Calculated properties

MoCl5 adsorbed on a full inhibitor layer of diethyl sulfide (bound by Et2S → C2H5S* + C2H5*; 2.6 per nm²), less one molecule per cell, on Mo (110), bare (1.54 nm² supercell) was studied in r2SCAN+rVV10 (remark: the reference layer relaxed to a lower form), where its shortest distance from the molecule's Cl to the surface's Mo equals 2.49 Å, its minimum distance between molybdenum atoms of the molecule and surface molybdenum atoms equals 2.55 Å, its precursor Mo height relative to the top of the undisturbed layer (highest heavy atom) equals -1.7 Å and its total Bader charge of the adsorbed molecule equals -2.00 e.